Calculated properties

Crystal	Space group	Case	Method	Remark	Result
low-density amorphous InGaZnO4 (5.24 g/cm³)	-	O atom (bonded to 2 In and 1 Ga; 3.78 Å from the defect) at an O vacancy (charge +2; the missing O was bonded to 1 In, 1 Ga and 1 Zn; nearest metals In at 1.8 Å, Zn at 2.1 Å, Ga at 2.5 Å, Zn at 2.8 Å and Zn at 3.1 Å)	DFT (r2SCAN)	not checked against measurements; a learned potential made the glass; includes a lasting rearrangement of the glass; without the cell's charged background, about 0.2 eV higher per unit of positive charge; with the core hole its sign may differ	initial-state O 1s binding-energy shift (relative to its element's mean in the defect-free film) 0.20 eV; initial-state O 1s binding-energy shift (relative to the same atom without the defect) -0.26 eV
MoH_ad → Mo_ad + H_ad on MoSi2(10-11) (hexagonal, Si termination)	-	-	harmonic transition-state theory on optB88-vdW//rev-vdW-DF2	the same calculation in rev-vdW-DF2 missed its lab check on barriers; the barrier may be too low, as DFT didn't follow the whole path	log10 of the forward rate constant in s⁻¹ (200 °C) 8.3; log10 of the forward rate constant in s⁻¹ (300 °C) 9.1; log10 of the forward rate constant in s⁻¹ (400 °C) 9.7; log10 of the backward rate constant in s⁻¹ (300 °C, per site at unit coverages) 7.0
gas-phase ion-pair formation e⁻ + HfCl2(NEtMe) → HfCl2⁻ + NEtMe⁺ (rearranged) + e⁻	-	-	r2SCAN-D4//ωB97X-D3(BJ)	not checked against measurements	thermochemical threshold energy at 0 K 8.26 eV
freestanding ZrO2 membrane with (100) faces and 6 cation layers, derived from the antipolar orthorhombic Pbca polymorph	-	indices for (a, b, c) = (10.1, 5.3, 5.1) Å, 4 H2O(ads) per 27 Å² on each side	r2SCAN on r2SCAN+rVV10 geometries	not checked against measurements; some molecules are loosely bound and turn easily; sensitive to the arrangement of H	magnitude of the difference between its faces' vacuum levels 0.01 eV
InGaZnO4 (R3m) with Zr on 25% of the In sites (3.1×10²¹ cm⁻³)	-	crystal with Ga and Zn in separate layers, periodic array of neutral dopants, at the undoped r2SCAN lattice, no spin-orbit coupling	DFT (r2SCAN)	not checked against measurements	Fermi level above the conduction band edge (undoped host with as many electrons in jellium) 1.997 eV
PdBi2	I4/mmm	-	RPBE + Boltzmann transport with electron-phonon scattering	the same calculation in r2SCAN missed its lab check on Hall coefficients for a constant mean free path; without dispersion, so weakly bound layers or chains may lie too far apart; the lattice has imaginary phonons at 295 K in one or more functionals	ordinary weak-field Hall coefficient at 295 K (negative if electron-like) (field along a) -0.769 ×10⁻¹⁰ m³/C; ordinary weak-field Hall coefficient at 295 K (negative if electron-like) (field along c) -1.20 ×10⁻¹⁰ m³/C; ordinary weak-field Hall coefficient at 295 K (negative if electron-like) (averaged over directions) -0.911 ×10⁻¹⁰ m³/C; phonon-limited Hall mobility at 295 K (from the means over directions) 2.9 cm²/(V s)
nitrogen-on-oxygen substitutional defect in amorphous indium-gallium-zinc oxide (In:Ga:Zn molar ratio of 2:3:1)	-	O site, pre-defect bonds 1.85/2.02 Å to Ga and 2.09 Å to In, E_F = E_C, vs. ½N2 and ½O2	DFT (r2SCAN)	a learned potential made the glass; not checked against measurements, and a related check on crystals missed; one site in one model	formation energy (charge +1) 4.92 eV
amorphous Ga2O3	-	Ga atom (bonded to 4 O at 1.83 to 1.90 Å), defect-free, quenched sample 4	r2SCAN with semicore states	such values missed their lab check; a learned potential made the glass	quadrupole coupling C_Q of ⁷¹Ga 15.0 MHz
product complex of the gas-phase ligand exchange CuCl + Al(N(CH3)2)3 → Cu(N(CH3)2) + Al(N(CH3)2)2Cl	-	multiplicity = 1	PW6B95-D3(BJ)//ωB97X-D3(BJ)	not checked against measurements	enthalpy at 298 K relative to the separated reactants -183.4 kJ/mol
short-circuited Pt/PbTiO3/Pt heterostructure (tetragonal P4mm film, all layers (001)-oriented)	-	17 cation planes thick, ending in TiO2, fcc Pt strained to fit the film, abrupt single-domain model, with Nb in place of all the outermost cations at its top interface, polarized away from the top interface, at the interface that the polarization points toward	r2SCAN+rVV10	not checked against measurements	areal density of contacts from the film's Ti to the electrode's Pt 26.6 per nm²; shortest length of contacts from the film's Ti to the electrode's Pt 2.84 Å; mean length of contacts from the film's Ti to the electrode's Pt 2.84 Å
Sr2Cu6P5	I4/mmm	r2SCAN structure	r2SCAN + spin-orbit coupling + Boltzmann transport with a constant mean free path	the same calculation in r2SCAN missed its lab check	ordinary weak-field Hall coefficient at 295 K (negative if electron-like) (field along a) 16.1 ×10⁻¹⁰ m³/C; ordinary weak-field Hall coefficient at 295 K (negative if electron-like) (field along c) 2.53 ×10⁻¹⁰ m³/C; ordinary weak-field Hall coefficient at 295 K (negative if electron-like) (averaged over directions) 11.6 ×10⁻¹⁰ m³/C
amorphous In-Ga-Zn-O (In:Ga:Zn = 2:1:2)	-	In atom (with a share of the trapped electrons; neighbours O at 2.12, 2.17, 2.20 and 2.25 Å; nearest metal In at 2.87 Å; 2.12 Å from the defect) at an O vacancy holding one H (charge -1; as H on metal; the missing O was bonded to 3 In; nearest metals In at 2.1 Å, In at 2.1 Å, In at 2.2 Å, Ga at 3.3 Å and In at 3.3 Å)	LAK ΔSCF on r2SCAN geometries	not checked against measurements; a learned potential made the glass; metals trap two of the electrons, and in HSE06 such forms are almost never as stable as charge +1; without the cell's charged background, about 0.2 eV higher per unit of positive charge	core-level In 3d binding-energy shift (relative to its element's mean in the defect-free film) -0.23 eV
nitrogen-on-oxygen substitutional defect in amorphous indium-gallium-zinc oxide (In:Ga:Zn molar ratio of 1:4:1)	-	O site, original bond lengths 1.82 Å (Ga), 1.96 Å (Zn), 2.08 Å (In)	DD-PBE0	a learned potential made the glass; not checked against measurements, and a related check on crystals missed; a single hole may be bound too weakly; one site in one model	effective correlation energy U 0.99 eV
otherwise H-passivated Si(001)-(2×1) surface	-	band of the symmetric Ge-H stretch of GeH3 bonded to Ge (one mode per cell) at the reacting site after the step GeH4(g) → GeH3* + H* (at the two atoms of one dimer (bare Ge and bare Ge)), cell area 2.4 nm²	rev-vdW-DF2	the product may have lower forms	mean length of the stretching bonds 1.542 Å
amorphous In-Ga-Zn oxide (In:Ga:Zn = 10:1:1)	-	In atom (bonded to 5 O; 3.96 Å from the defect) at an O vacancy holding one H (charge +1; as H on metal; the missing O was bonded to 3 In; nearest metals In at 2.0 Å, In at 2.3 Å, In at 2.4 Å, In at 3.1 Å and In at 3.6 Å)	DFT (r2SCAN)	not checked against measurements; a learned potential made the glass; without the cell's charged background, about 0.2 eV higher per unit of positive charge; with the core hole its sign may differ	initial-state In 1s binding-energy shift (relative to its element's mean in the defect-free film) 0.17 eV; initial-state In 1s binding-energy shift (relative to the same atom without the defect) 0.02 eV
Si0.5Ge0.5(100), with OH on each dimer's Si and H on its Ge, on alternate sides of the row	-	recoil ejection of GeH from the surface, kick along the outward normal to the group GeH as a whole, which has 1 Ge-Ge and 2 Ge-Si bonds to the surface and whose Ge lies 2.12 Å below the highest atom, 1.22 nm² cell at 0 K, one trajectory after a recoil of 8.166 eV	r2SCAN molecular dynamics	-	gain in potential energy (at 144.74 fs) 5.99 eV; gain in potential energy (at 182.16 fs) 6.38 eV
amorphous In-Ga-Zn oxide (In:Ga:Zn = 3:1:1)	-	In atom (bonded to 5 O; 3.55 Å from the defect) at an O vacancy holding one H (charge +1; as H on metal; the missing O was bonded to 2 In and 1 Zn; nearest metals In at 1.9 Å, In at 2.2 Å, Zn at 3.0 Å, Ga at 3.2 Å and In at 3.7 Å)	DFT (r2SCAN)	not checked against measurements; a learned potential made the glass; includes a lasting rearrangement of the glass; without the cell's charged background, about 0.2 eV higher per unit of positive charge; with the core hole its sign may differ	initial-state In 1s binding-energy shift (relative to its element's mean in the defect-free film) -0.23 eV; initial-state In 1s binding-energy shift (relative to the same atom without the defect) -0.12 eV
amorphous In-Zn oxide (In:Zn = 2:1)	-	O atom (bonded to 3 In and 1 Zn; 3.50 Å from the defect) at interstitial H (charge +1; as a hydroxyl; nearest metals In at 2.4 Å, In at 2.7 Å, In at 2.8 Å, In at 2.9 Å and In at 3.3 Å)	DFT (r2SCAN)	not checked against measurements; a learned potential made the glass; without the cell's charged background, about 0.2 eV higher per unit of positive charge; with the core hole its sign may differ	initial-state O 1s binding-energy shift (relative to its element's mean in the defect-free film) -0.03 eV; initial-state O 1s binding-energy shift (relative to the same atom without the defect) 0.13 eV
an isolated pair of neutral Al and Sc atoms	-	lowest electronic state found	scalar-relativistic r2SCAN	-	energy of the next electron configuration found above the lowest (1.6 Å apart) 0.47 eV; energy of the next electron configuration found above the lowest (1.8 Å apart) 0.03 eV; energy of the next electron configuration found above the lowest (2 Å apart) 0.03 eV; energy of the next electron configuration found above the lowest (2.2 Å apart) 0.15 eV; energy of the next electron configuration found above the lowest (2.4 Å apart) 0.03 eV
CH2NH* → CHNH* + H* on Ir(111)	-	-	harmonic transition-state theory on rev-vdW-DF2	this method missed its lab check on barriers; the saddle has no imaginary mode on a rigid slab	log10 of the forward rate constant in s⁻¹ (200 °C) 7.1; log10 of the forward rate constant in s⁻¹ (300 °C) 8.3; log10 of the forward rate constant in s⁻¹ (400 °C) 9.1; log10 of the backward rate constant in s⁻¹ (300 °C, per site at unit coverages) 4.9; log10 of the reaction probability per collision from the gas (300 °C) 0.0
initially bare MgO(100), after adsorbing 0.7 HBr per nm²	-	1.41 nm² cell	r2SCAN+rVV10	from a provisional projection	mean ICOHP of the intact back bonds to O before the modification (surface Mg bonded to 1 Br of the added atoms) -1.37 eV; mean ICOHP of the intact back bonds to O after the modification (surface Mg bonded to 1 Br of the added atoms) -1.20 eV
α-cristobalite SiO2(101) surface with 4.9 single silanol groups per nm²	-	band of the C-C stretch of CH bonded to two C and Hf (mixed with the bend of CH bonded to two C and Hf; C-C stretch of CH3 bonded to C; the 3rd highest in wavenumber of 3 such; 2 modes per cell) at the reacting site after the step O-H* + Hf(MeCp)2Me(OMe) → O-Hf(MeCp)2(OMe)* + CH4, cell area 1.6 nm²	DFT (PBEsol)	such values missed their lab check in r2SCAN+rVV10; the product may have lower forms	harmonic wavenumber (intensity-weighted mean) 1247 cm-1
gaseous BHF	-	name: fluorohydridoboron	r2SCAN-D4//ωB97X-D3(BJ)	not checked against measurements	vertical ionization energy 9.40 eV; vertical electron affinity -0.17 eV; adiabatic electron affinity 0.12 eV; anion vertical detachment energy 0.41 eV
amorphous gallium zinc oxide with an atomic Ga:Zn ratio of 5:1	-	O atom (bonded to 2 Ga and 1 Zn; 2.79 Å from the defect) at interstitial H (charge +1; as a hydroxyl; nearest metals Ga at 2.5 Å, Zn at 2.6 Å, Ga at 2.8 Å, Ga at 3.4 Å and Zn at 3.5 Å)	DFT (r2SCAN)	not checked against measurements; a learned potential made the glass; includes a lasting rearrangement of the glass; without the cell's charged background, about 0.2 eV higher per unit of positive charge; with the core hole its sign may differ	initial-state O 1s binding-energy shift (relative to its element's mean in the defect-free film) 0.20 eV; initial-state O 1s binding-energy shift (relative to the same atom without the defect) 0.27 eV